* a free-standing (111) film of 5 cation layers cut from non-polar orthorhombic (Pbcn) HfO2, indexed on a 4.9 × 5.7 × 5.2 Å cell, with 2 × (O replaced by 2 F) on each face per 48 Å² cell: r2SCAN+rVV10 (remark: not checked against measurements) relative change in interlayer spacing from the bulk value for cation layers 1 and 2 (layer 1 at the surface, mean of the two faces) 0.5 %, relative change in interlayer spacing from the bulk value for cation layers 2 and 3 (layer 1 at the surface, mean of the two faces) 0.1 %
* Pca2_1 ZrO$_{2}$ (101) slab in vacuum (12 cation layers), spontaneous polarization along c, positive termination takes up 1 OH⁻ and negative termination 1 H⁺, both per 37 Å²: r2SCAN+rVV10 (remark: not checked against measurements) interlayer relaxation between cation layers 1 and 2 relative to the bulk (numbered from the positive polar surface) -9.2 %, interlayer relaxation between cation layers 2 and 3 relative to the bulk (numbered from the positive polar surface) 0.8 %, interlayer relaxation between cation layers 3 and 4 relative to the bulk (numbered from the positive polar surface) 0.4 %, interlayer relaxation between cation layers 4 and 5 relative to the bulk (numbered from the positive polar surface) -0.4 %, interlayer relaxation between cation layers 5 and 6 relative to the bulk (numbered from the positive polar surface) -0.4 %, interlayer relaxation between cation layers 6 and 7 relative to the bulk (numbered from the positive polar surface) 0.0 %
* isolated slab with 8 metal-atom layers built from bulk P21/c Hf$_{0.5}$Zr$_{0.5}$O$_{2}$ in the (110) orientation, hafnium and zirconium occupying alternate planes, 1 H$_{2}$O added to each face of the 38 Å² cell: r2SCAN+rVV10 (remark: not checked against measurements; sensitive to the arrangement of H) deviation of the cation interplanar spacing d_1,2 from its bulk value (planes indexed from the higher-vacuum-level surface) -11.3 %, deviation of the cation interplanar spacing d_2,3 from its bulk value (planes indexed from the higher-vacuum-level surface) 4.8 %, deviation of the cation interplanar spacing d_3,4 from its bulk value (planes indexed from the higher-vacuum-level surface) -3.3 %, deviation of the cation interplanar spacing d_4,5 from its bulk value (planes indexed from the higher-vacuum-level surface) 2.1 %, deviation of the cation interplanar spacing d_5,6 from its bulk value (planes indexed from the higher-vacuum-level surface) -3.3 %, deviation of the cation interplanar spacing d_6,7 from its bulk value (planes indexed from the higher-vacuum-level surface) 4.7 %
* substrate-free film of 6 cation layers cut parallel to (0001) from a wurtzite-type AlN crystal (P63mc), 3 H⁺ on the negative surface balanced by as many OH⁻ on the positive surface, adsorbed in a 33 Å² (2×2) cell: r2SCAN+rVV10 (remark: not checked against measurements) interlayer relaxation between cation layers 1 and 2 relative to the bulk (numbered from the positive polar surface) 8.6 %, interlayer relaxation between cation layers 2 and 3 relative to the bulk (numbered from the positive polar surface) 0.2 %, interlayer relaxation between cation layers 3 and 4 relative to the bulk (numbered from the positive polar surface) 0.4 %, interlayer relaxation between cation layers 4 and 5 relative to the bulk (numbered from the positive polar surface) 0.4 %, interlayer relaxation between cation layers 5 and 6 relative to the bulk (numbered from the positive polar surface) 0.6 %
* freestanding anatase-phase (I41/amd) TiO$_{2}$ nanosheet with (112) faces and 6 cation layers, under +2% biaxial strain, clean surfaces: r2SCAN+rVV10 (remark: this method missed its lab check) relative change in interlayer spacing from the bulk value for cation layers 1 and 2 (layer 1 at the surface, mean of the two faces) -2.2 %, relative change in interlayer spacing from the bulk value for cation layers 2 and 3 (layer 1 at the surface, mean of the two faces) -0.2 %, relative change in interlayer spacing from the bulk value for cation layers 3 and 4 (layer 1 at the surface, mean of the two faces) -0.4 %
* freestanding corundum-type Al$_{2}$O$_{3}$ (α phase, R$\bar{3}$c) nanosheet with (11$\bar{2}$0) faces and a thickness of 6 cation layers, indexing cell: 4.8 × 4.8 × 13.0 Å, adsorbates: none: r2SCAN+rVV10 (remark: this method missed its lab check) relative change in interlayer spacing from the bulk value for cation layers 1 and 2 (layer 1 at the surface, mean of the two faces) -0.7 %, relative change in interlayer spacing from the bulk value for cation layers 2 and 3 (layer 1 at the surface, mean of the two faces) 0.3 %, relative change in interlayer spacing from the bulk value for cation layers 3 and 4 (layer 1 at the surface, mean of the two faces) 0.0 %